Simulation summary

1. NaAlAsH (#186), P = 3 GPa: PET-MAD-S 1.6 (machine-learned potential) lowest zone-centre optic mode frequency (negative when imaginary) 71.40 cm^-1
2. BaCa2PAs (#99), keeping the BaCa2PSb lattice: PET-MAD-S 1.6 (machine-learned potential) lowest zone-centre optic mode frequency (negative when imaginary) 13.23 cm^-1
3. CsLaTl2I6 (R3): DFT-r2SCAN lowest zone-centre optic mode frequency (negative when imaginary) 20.56 cm^-1
4. Ti3Mo3Ge2Si (P-62m), -2% uniaxial strain along [0001]: DFT-PBEsol lowest zone-centre optic mode frequency (negative when imaginary) 130.7 cm^-1
5. Ga2Sb (P63/mmc), -1.2% uniaxial strain along [0001]: PET-OMAD-S (machine-learned potential) lowest zone-centre optic mode frequency (negative when imaginary) 11.88 cm^-1
6. GaAl4AsSb4 (#160): DFT-r2SCAN lowest zone-centre optic mode frequency (negative when imaginary) 39.64 cm^-1
7. Hf6NiAl2 (P-62m): PET-OMat-S (machine-learned potential) lowest zone-centre optic mode frequency (negative when imaginary) 83.19 cm^-1
8. BaBi2O4 (#12), P = 6 GPa: MACE-MPA-0+D3(BJ) (machine-learned potential) lowest zone-centre optic mode frequency (negative when imaginary) 44.04 cm^-1
9. Ge2SSe3 (P-1), on the lattice of Hf2SSe3: r2SCAN+rVV10 lowest zone-centre optic mode frequency (negative when imaginary) 57.84 cm^-1
10. CuPd2Sn (Fm-3m): DFT-PBEsol lowest zone-centre optic mode frequency (negative when imaginary) 126.5 cm^-1
11. ZrV3 (#225), keeping the TiV3 lattice: DFT-r2SCAN lowest zone-centre optic mode frequency (negative when imaginary) 159.0 cm^-1
12. NbTe2IBr (#2): HSE06+D3(BJ) lowest zone-centre optic mode frequency (negative when imaginary) 60.03 cm^-1
13. CoPtSi4 (#123): SevenNet-0 (machine-learned potential) lowest zone-centre optic mode frequency (negative when imaginary) 39.22 cm^-1
14. Pt2CuZn5 (#139): MACE-MPA-0 (machine-learned potential) lowest zone-centre optic mode frequency (negative when imaginary) 63.24 cm^-1
15. HfPtNiZn (#216): HSE12+SOC lowest zone-centre optic mode frequency (negative when imaginary) 101.8 cm^-1
16. HgZnTe2 (I-42d), at 3 GPa: DFT-HSE06 lowest zone-centre optic mode frequency (negative when imaginary) 25.92 cm^-1
17. D022 vanadium trialuminide, under uniaxial strain of +1.6% in the [100] direction: DFT-r2SCAN lowest zone-centre optic mode frequency (negative when imaginary) 227.2 cm^-1
18. tetragonal SrTiO3 (I4/mcm), +3.6% shear strain between [110] and [001]: DFT-r2SCAN (remark: doubtful: two programs disagree under PBEsol) lowest zone-centre optic mode frequency (negative when imaginary) -111.3 cm^-1
19. CuHg2InSe4 (#82), (001)-plane biaxial strain: +1%: SevenNet-0 (machine-learned potential) lowest zone-centre optic mode frequency (negative when imaginary) 25.53 cm^-1
20. SrBi2ZrO6 (R3), at 4 GPa: DFT-PBEsol lowest zone-centre optic mode frequency (negative when imaginary) 92.32 cm^-1, orientationally averaged electronic relative permittivity ε_r,∞ 5.854, long-wavelength refractive index n_∞ averaged over polarisation directions 2.419, Δn (n_e − n_o) -0.102
21. K2TiTeO6 (#225), keeping the K2HfTeO6 lattice: DFT-PBEsol (remark: doubtful: two programs disagree under PBEsol) lowest zone-centre optic mode frequency (negative when imaginary) 104.0 cm^-1
22. MgAu2SiTe4 (#121): DFT-PBEsol lowest zone-centre optic mode frequency (negative when imaginary) 11.47 cm^-1
23. ordered Be2Zr0.5Ti0.5 (#71): DFT-r2SCAN lowest zone-centre optic mode frequency (negative when imaginary) 87.83 cm^-1
24. gallium mononitride (GaN), (10-10)-plane biaxial strain: +2%: GAM lowest zone-centre optic mode frequency (negative when imaginary) 133.9 cm^-1, orientationally averaged electronic relative permittivity ε_r,∞ 6.181, long-wavelength refractive index n_∞ averaged over polarisation directions 2.486 [experiment: unstrained GaN (P63mc): refractive index 2.5 (298 K); unstrained GaN (hexagonal, P63mc): electronic permittivity 5.35 (298 K)]